DFT results

We ran PBEsol, for the best-conducting or the mean polarisation on full-Heusler Ni2HfSn (wavelength: 555, thickness: 200) (remark: above a zero of ε1 at 0.71 eV that is too damped to count) and found that its lowest plasmon resonance energy (max-conductivity or avg. polarization) is 17.22 eV.
When Ho2HgPb3 (Cmmm) is calculated with r²SCAN, for the best-conducting or the mean polarisation, the lowest plasmon resonance energy (max-conductivity or avg. polarization) is 13.06 eV.
We ran r²SCAN, for the best-conducting or the mean polarisation on zirconium palladium oxide (Zr4Pd2O) (Fd-3m, no. 227) (remark: above a zero of ε1 at 0.44 eV that is too damped to count) and found that its lowest plasmon resonance energy (max-conductivity or avg. polarization) is 14.62 eV.